First-principles data

Within transition-state theory on optB88-vdW//r2SCAN+rVV10, the reaction MoOCl4 → MoOCl4* (with its Mo=O added across a bond of the surface's Si, which opens) on OCH3-functionalized α-cristobalite SiO2(101) (4.9 groups nm⁻²) (at a gas pressure of 10 Pa, in a 1.63 nm² simulation cell) (remark: r2SCAN+rVV10 missed its lab check on sticking probabilities; the product can fall back, so it assumes a further step that takes 1 s; with estimated vibrations) is found to have a log10 of the site-normalised net rate (s⁻¹) at 150 °C, parallel reactions not considered of -27.9, a log10 of the site-normalised net rate (s⁻¹) at 250 °C, parallel reactions not considered of -23.1, a log10 of the site-normalised net rate (s⁻¹) at 350 °C, parallel reactions not considered of -21.4 and a log10 of the site-normalised net rate (s⁻¹) at 450 °C, parallel reactions not considered of -20.5.

The reaction Mo(NMe2)3* + H2 → MoH(NMe2)2* + HNMe2 on Si(100)-(2×1), with one H on each dimer atom, carrying the product of Si-H* + Mo(NMe2)4 → Si-Mo(NMe2)3* + HNMe2 (1.18 nm² cell) was studied in HSE06-D3(BJ)//r2SCAN+rVV10 (remark: not checked against measurements; a lower path may exist; the precursor's own reaction is doubtful), where its ETS − EIS, with the adsorbed state as initial state (IS) equals 1.04 eV and its ETS relative to the separated reactants equals 0.91 eV.

Within optB88-vdW//r2SCAN+rVV10, the reaction N-H* + RuCp2 → N-Ru(C5H5)* + CpH (RuCp2 = bis(cyclopentadienyl)ruthenium) on non-crystalline Si3N4 with areal densities of 4.3 F and 4.3 NH per square nanometre (in-plane cell area 1.16 nm²) (remark: not checked against measurements; its edge-sharing tetrahedra may be unusually reactive; one patch of a glass that a learned potential made; the slab has a lower form) is found to have an E(adsorbed products) − E(separated reactants) of 0.50 eV, an overall energy change of reaction from isolated reactants to isolated products of 2.27 eV and a desorption energy of the gaseous by-product of 1.77 eV.

Within HSE06-D3(BJ)//r2SCAN+rVV10, tricarbonyl(trimethylenemethane)ruthenium adsorbed on a full inhibitor layer of (dimethylamino)trimethylsilane (bound by SiMe3(NMe2) → SiC3H9* + C2H6N*; 0.8 per nm²) on bare amorphous HfO2 (1.19 nm² cell) (remark: not checked against measurements; one patch of a glass that a learned potential made) is found to have an E_ads of the molecule (negative = bound) of -1.12 eV.

The reaction HfCl4 → HfCl3* + Cl* at a full inhibitor layer of imidazole (bound by imidazole → C3H3N2* + ½ H2; 4.4 per nm²) on bare Ru(0001) (1.57 nm² cell, gas at 10 Pa) was studied in transition-state theory on rev-vdW-DF2//r2SCAN+rVV10 (remark: not checked against measurements; the inhibitors move aside, over an unknown barrier; the product can fall back, so it assumes a further step that takes 1 s; with estimated vibrations), where its log10 of the site-normalised net rate (s⁻¹) at 150 °C, parallel reactions not considered equals -4.9, its log10 of the site-normalised net rate (s⁻¹) at 250 °C, parallel reactions not considered equals -4.4 and its log10 of the site-normalised net rate (s⁻¹) at 350 °C, parallel reactions not considered equals -5.7.

The reaction Ru(dmpd)* + H2 → RuH(dmpd)* + H* (with that H on an atom that held the fragment) on Cu2O(100) with 5.6 bridging OH per nm² (a model of copper's native oxide), carrying the product of O-H* + Ru(dmpd)2 → O-Ru(dmpd)* + Hdmpd (in-plane cell area 1.43 nm²) was studied in r2SCAN+rVV10 (remark: not checked against measurements; the precursor's own reaction is doubtful; the reference surface relaxed to a lower form), where its reaction energy with the products still adsorbed and the surface annealed, referenced to the separated reactants equals -0.42 eV.

Within rev-vdW-DF2//r2SCAN+rVV10, bis(tert-butylimido)bis(dimethylamido)molybdenum adsorbed on a full inhibitor layer of acetic acid (bound by AcOH + OH* → C2H3O2* + H2O; 5.4 per nm²) on a-Al2O3 slab with 7.2 surface OH per nm² (in-plane cell area 1.11 nm²) (remark: not checked against measurements; crowded by its periodic images; one patch of a glass that a learned potential made; the reference layer relaxed to a lower form; the slab has a lower form) is found to have an E_ads of the molecule (negative = bound) of -0.73 eV.

Within optB88-vdW//r2SCAN+rVV10, the reaction C4H11O3Si* + H2 → Si(nBu)(OH)3 + H* at a full inhibitor layer of butyltrihydroxysilane (bound by Si(nBu)(OH)3 → SiC4H11O3* + ½ H2; 5.6 per nm²) on pristine TiN(100) (in-plane cell area 1.78 nm²) (remark: r2SCAN+rVV10 missed its lab check on layers' densities and losses; a higher saddle may lie on the way) is found to have an ETS − EIS, with the adsorbed state as initial state (IS) of 2.92 eV and an ETS relative to the separated reactants of 2.85 eV.

The reaction Hf(NMe2)4 → Hf(NMe2)3* + NMe2* (Hf(NMe2)4 = tetrakis(dimethylamido)hafnium) at a full inhibitor layer of aniline (bound by aniline → C6H6N* + ½ H2; 3.9 per nm²), less one molecule per cell, on bare TaN(100) (cubic, distorted) (at a gas pressure of 10 Pa, in a 1.54 nm² simulation cell) was studied in transition-state theory on r2SCAN+rVV10 (remark: not checked against measurements; a structure isn't fully relaxed; an upper limit; from a constrained structure, not a true saddle; its electronic state is in doubt; the ideal slab's distortion is peculiar to this cell; the true top may be higher; with estimated vibrations), where its log10 of the first-order pre-exponential factor for reaction of the adsorbed species in s⁻¹ at 250 °C equals 8.4 and its log10 of the forward rate constant from the adsorbed state (s⁻¹) at 250 °C equals -24.2.

Tetrakis(tert-butoxo)hafnium adsorbed on a full inhibitor layer of butanethiol (bound by BuSH → C4H9S* + ½ H2; 6.1 per nm²), less one molecule per cell, on bare tungsten(110) (in-plane cell area 1.48 nm²) was studied in rev-vdW-DF2//r2SCAN+rVV10 (remark: not checked against measurements; the reference layer relaxed to a lower form), where its E_ads of the molecule (negative = bound) equals -0.87 eV.

Within r2SCAN+rVV10, the reaction Ta(NtBu)(NMe2)3 → C10H26N4Ta* + H* (by C-H scission; Ta(NtBu)(NMe2)3 = (tert-butylimido)tris(dimethylamido)tantalum) at a full inhibitor layer of butanethiol (bound by BuSH → C4H9S* + ½ H2; 6.1 per nm²), less one molecule per cell, on bare copper(111) (in-plane cell area 1.48 nm²) (remark: a surface atom is drawn up, over an unknown barrier; an unconfirmed saddle; its electronic state is in doubt) is found to have a transition-state C–H distance (reacting atoms) of 2.52 Å, a transition-state H–Cu distance (reacting atoms) of 3.72 Å and a transition-state C–Cu distance (reacting atoms) of 4.05 Å.

Within ωB97M-V//r2SCAN+rVV10, the reaction [C4H9S]* + Ru(tmm)(CO)3 → [C4H9S]Ru(tmm)(CO)2* + CO (Ru(tmm)(CO)3 = tricarbonyl(trimethylenemethane)ruthenium) at a full inhibitor layer of butanethiol (bound by BuSH + OH* → C4H9S* + H2O; 5.8 per nm²) on hydroxylated (0001) surface of hexagonal La2O3 with 10.0 OH groups per nm² (in-plane cell area 1.20 nm²) (remark: not checked against measurements; from a constrained structure, not a true saddle; the slab has a lower form; the surface has many forms, and lower ones may exist) is found to have an ETS relative to the separated reactants of 5.74 eV and an ETS − EIS, with the adsorbed state as initial state (IS) of 6.16 eV.

Within transition-state theory on optB88-vdW//r2SCAN+rVV10, the reaction O-H* + MoO2Br2 → O-MoO2Br* + HBr on amorphous RuO2 film on Ru(0001) bearing 3.8 OH/nm² (model of the native oxide on Ru) (at a gas pressure of 10 Pa, in a 1.57 nm² simulation cell) (remark: r2SCAN+rVV10 missed its lab check on sticking probabilities; includes a change of the surface's moments; its electronic state is in doubt; one patch of a glass that a learned potential made; the adsorbed molecule has a nearly broken bond) is found to have an Arrhenius Ea of the reaction from the adsorbed state at 250 °C of 0.83 eV and a log10 of the forward rate constant from the adsorbed state (s⁻¹) at 250 °C of 5.6.

Within transition-state theory on HSE06-D3(BJ)//r2SCAN+rVV10, the reaction Ru(tmm)(CO)3 → Ru(tmm)(CO)2* + CO (Ru(tmm)(CO)3 = tricarbonyl(trimethylenemethane)ruthenium) at a full inhibitor layer of ethanol (bound by EtOH + OH* → C2H5O* + H2O; 4.5 per nm²) on hydroxylated monoclinic ZrO2(-111), with 4.5 bridging OH per nm² (1.33 nm² cell, gas at 10 Pa) (remark: not checked against measurements; a higher saddle may lie on the way; from a constrained structure, not a true saddle; other bonds change too; the constraint may raise the top; with estimated vibrations) is found to have a log10 of the site-normalised net rate (s⁻¹) at 150 °C, parallel reactions not considered of -34.7, a log10 of the site-normalised net rate (s⁻¹) at 250 °C, parallel reactions not considered of -28.2 and a log10 of the site-normalised net rate (s⁻¹) at 350 °C, parallel reactions not considered of -23.8.

The reaction SiCl4 → SiCl3* + Cl* on bare Ge(100), with buckled dimers (p(2×2)) (1.28 nm² cell, gas at 10 Pa) was studied in transition-state theory on rev-vdW-DF2//r2SCAN+rVV10 (remark: this method missed its lab check on sticking probabilities; a lower path may exist), where its Arrhenius Ea of the reaction from the adsorbed state at 250 °C equals 0.44 eV, its log10 of the forward rate constant from the adsorbed state (s⁻¹) at 250 °C equals 7.7, its log10 kr (reverse reaction, kr in s⁻¹) at 250 °C equals -2.3 and its log10 of the reactive sticking coefficient at 250 °C equals -5.2.

H2O adsorbed on a full inhibitor layer of butylphosphonic acid (bound by BuPO3H2 + OH* → PC4H10O3* + H2O; 3.4 per nm²) on Mo native oxide, modeled as a-MoO3 with 4.1 OH/nm² (in-plane cell area 1.46 nm²) was studied in transition-state theory on HSE06-D3(BJ)//r2SCAN+rVV10 (remark: r2SCAN+rVV10 missed its lab check on layers' densities and losses; one patch of a glass that a learned potential made), where its Arrhenius activation energy for molecular desorption (250 °C) equals 0.31 eV, its log10 of the rate coefficient for molecular desorption in s⁻¹ at 150 °C equals 11.7, its log10 of the rate coefficient for molecular desorption in s⁻¹ at 250 °C equals 12.5 and its log10 of the rate coefficient for molecular desorption in s⁻¹ at 350 °C equals 12.9.

Within r2SCAN+rVV10, the reaction O-H* + Mo(MeCp)(CO)2(NO) → O-Mo(CO)2(NO)* + MeCpH (Mo(MeCp)(CO)2(NO) = dicarbonyl(methylcyclopentadienyl)(nitrosyl)molybdenum) on amorphous WO3 surface bearing 4.1 OH groups per square nanometer, a model of the native oxide on W metal (in-plane cell area 1.46 nm²) (remark: not checked against measurements; one patch of a glass that a learned potential made) is found to have an E(adsorbed products) − E(separated reactants) of -0.63 eV, an overall energy change of reaction from isolated reactants to isolated products of 0.04 eV and a desorption energy of the gaseous by-product of 0.67 eV.

MoO2Cl2 adsorbed on a full inhibitor layer of acetylacetone (enol) (bound by Hacac + OH* → C5H7O2* + H2O; 2.8 per nm²), less one molecule per cell, on native cobalt oxide, modelled as wurtzite CoO(0001) with 5.7 bridging OH/nm² (in-plane cell area 1.40 nm²) was studied in optB88-vdW//r2SCAN+rVV10 (remark: not checked against measurements; includes a rearrangement of the surface; this method nearly closes the oxide's gap), where its E_ads of the molecule (negative = bound) equals -3.22 eV.

(1,3-cyclohexadiene)(p-cymene)ruthenium adsorbed on bare cobalt(0001) (in-plane cell area 1.47 nm²) was studied in r2SCAN+rVV10 (remark: a lower, reacted state exists), where its μ_cell(after adsorption) − μ_cell(before adsorption), positive for the positive end outward equals 1.25 e Å, its adsorption-induced work function change equals -1.53 eV, its shift in the adsorption energy due to zero-point vibrations equals -0.11 eV and its harmonic adsorption entropy at 250 °C and 1 bar equals -209 J/(mol K).

Within rev-vdW-DF2//r2SCAN+rVV10, the reaction [C4H9S]* + Hf(NMe2)4 → NMe2* + [C4H9S]Hf(NMe2)3 (Hf(NMe2)4 = tetrakis(dimethylamido)hafnium) at a full inhibitor layer of butanethiol (bound by BuSH → C4H9S* + H*; 2.5 per nm²) on pristine TiC(100) (in-plane cell area 1.21 nm²) (remark: not checked against measurements; from a constrained structure, not a true saddle; the true top may be higher) is found to have an ETS relative to the separated reactants of 0.56 eV and an ETS − EIS, with the adsorbed state as initial state (IS) of 1.38 eV.

Within transition-state theory on rev-vdW-DF2//r2SCAN+rVV10, MoO2Cl2 adsorbed on a full inhibitor layer of aniline (bound by aniline → C6H6N* + ½ H2; 3.0 per nm²), less one molecule per cell, on bare rhodium(111) (at a gas pressure of 10 Pa, in a 0.99 nm² simulation cell) (remark: not checked against measurements; its electronic state is in doubt; r2SCAN+rVV10's magnetism here may be an artefact; with estimated vibrations) is found to have a log10 θ_mol,eq (fractional, non-reactive) at 400 °C of 0.0.

Within transition-state theory on optB88-vdW//r2SCAN+rVV10, tricarbonyl(trimethylenemethane)ruthenium adsorbed on a full inhibitor layer of (dimethylamino)trimethylsilane (bound by SiMe3(NMe2) → SiC5H14N* + H*; 2.7 per nm²) on bare CoSi2(111) with the surface stacking sequence Si/Co/Si (at a gas pressure of 10 Pa, in a 1.10 nm² simulation cell) (remark: not checked against measurements; with estimated vibrations) is found to have a log10 θ_mol,eq (fractional, non-reactive) at 250 °C of -8.1.